Calculated properties

Na₃RbS₂ [C2/m] / r2SCAN+rVV10 / hole eff. mass (b direction): 1.8 m₀ / hole mass along an axis tilted 21° from [101]: 3.3 m₀ / hole mass along an axis tilted 6° from [10−1]: 24 m₀
NaKB₂Cl₈ [R-3] / r2SCAN+rVV10 / mh (∥ ab): 8.3 m₀ / effective mass of holes in the c direction: 4.6 m₀